hybrid DFT (HSE06) gives rhombohedral Au₃CsTe₂ (space group R3m) a theoretical smallest direct gap of 2.30 eV, a ρ_calc of 6.27 g/cm3 and an energy above the convex hull of competing phases of 27 meV per atom.
hybrid DFT (HSE06) gives monoclinic CuNaO₂ (space group C2/m) a theoretical smallest direct gap of 2.98 eV, a ρ_calc of 4.25 g/cm3 and an energy above the convex hull of competing phases of 5 meV per atom.